With r2SCAN+rVV10, we obtain for MnGa<sub>2</sub>TeSe<sub>3</sub> (P1) a C45 of -0.6 GPa, a C46 of -0.6 GPa and a C56 of 1.1 GPa. Calculations on GdRhIn (P-62m) with r2SCAN yield a C11 of 142 GPa, a C12 of 89.2 GPa, a C13 of 86.7 GPa, a C33 of 128 GPa and a C44 of 44.2 GPa.